Calculated properties

Within LAK on r2SCAN geometries, an In atom (bonded to 5 O; 3.89 Å from the defect) at an O vacancy holding one H (charge -1; as H on metal; the missing O was bonded to 1 In and 3 Zn; nearest metals Zn at 1.7 Å, In at 2.0 Å, Zn at 2.3 Å, Zn at 3.1 Å and Zn at 3.2 Å) in InGaZnO4 in a low-density amorphous state at 4.75 g/cm³ (remark: such values missed their lab check, which had only other elements; a learned potential made the glass; it may ionize in a larger cell; metals trap two of the electrons, and in HSE06 such forms are almost never as stable as charge +1) is found to have a ¹¹⁵In NMR quadrupolar coupling parameter C_Q of -105 MHz.